{"formula": "IrO6Rb2Sn", "sg": "Fm-3m, No. 225", "xc": "HSE06", "average volume per atom [Å³/atom]": 12.9}
{"formula": "SrSc2TiS6", "sg": "P212121", "xc": "r2SCAN", "density [g/cm3]": 3.19, "E_hull (compound itself excluded from the hull) [meV per atom]": 23, "energy of cohesion [eV/atom]": 5.27}
{"formula": "Li2O6RuW", "sg": "R3, No. 146", "xc": "r2SCAN+U", "ΔEf [eV/atom]": -1.97}
{"formula": "Ru15O32", "sg": "Fmmm", "xc": "r2SCAN", "density [g/cm3]": 6.67, "E_hull (compound itself excluded from the hull) [meV per atom]": 8, "energy of cohesion [eV/atom]": 5.08, "DOS at the Fermi level [per eV per atom]": 0.34}
{"formula": "AuGeO5Sc", "sg": "Pmma, No. 51", "xc": "r2SCAN", "density [g/cm3]": 5.58, "E_hull (compound itself excluded from the hull) [meV per atom]": 67, "energy of cohesion [eV/atom]": 5.08}
{"formula": "GeSc2Te", "sg": "R-3m, No. 166", "xc": "r2SCAN", "ΔEf [eV/atom]": -1.18}
{"formula": "Al3BiO6", "sg": "R-3, No. 148", "xc": "r2SCAN+rVV10", "compression modulus [GPa]": 72}
{"formula": "ZrRu2O6", "sg": "P42/mnm", "xc": "r2SCAN", "magnetic moment per atom [μ_B/atom]": 0.00}
{"formula": "F9LiMn2", "sg": "P321, No. 150", "case": "reaction: cathode_Li", "xc": "the RPA on a reaction (on r2SCAN's orbitals)", "V_avg (RPA, vs. Li, lower cutoff 1.5 V) [V]": 3.39}
{"formula": "TiTaO4", "sg": "P21/c", "xc": "r2SCAN+U", "density [g/cm3]": 6.39, "E_hull (compound itself excluded from the hull) [meV per atom]": 29}
{"formula": "Cu2Mo2S5", "sg": "P-1, No. 2", "xc": "r2SCAN+rVV10", "ΔEf [eV/atom]": -0.71}
{"formula": "Al2TiS4", "sg": "P4122", "case": "no spin", "xc": "r2SCAN+rVV10", "ΔEf [eV/atom]": -1.28}
{"formula": "LiTi(CN2)2", "sg": "R-3m", "case": "double counting: fixed, bands: r2scan, kelvin: 600", "xc": "r2SCAN+DMFT at 600 K with a fixed double counting, paramagnetic", "DMFT spectral gap in the paramagnetic state [eV]": 0.0, "maximum persistent local moment μ_loc (one Cartesian component, paramagnetic DMFT) [μ_B]": 0.43, "largest equal-time local moment along one axis in DMFT [μ_B]": 1.45}
{"formula": "In3P2", "sg": "P3m1, No. 156", "xc": "r2SCAN+rVV10", "magnetic moment per atom [μ_B/atom]": 0.00}
{"formula": "Cs4Cu3AuTe14Se2", "sg": "P1", "xc": "r2SCAN+rVV10", "density [g/cm3]": 5.77, "E_hull (compound itself excluded from the hull) [meV per atom]": 30, "energy of cohesion [eV/atom]": 2.92}
{"formula": "O6ScTi3", "sg": "Ia-3, No. 206", "case": "u: 4.3, double counting: following, bands: r2scan, kelvin: 600", "xc": "r2SCAN+DMFT at 600 K with U = 4.3 eV", "relative DMFT spectral weight of the magnetic ions at the poorer gap edge (taken as 0 for no gap or a gap set by a wide band) [%]": 0.00}